Task: estimate the DFT-r2SCAN result for Ta5WAs6 (Amm2).
Answer: mean distance from Ta to its 5 nearest neighbours 2.670 Å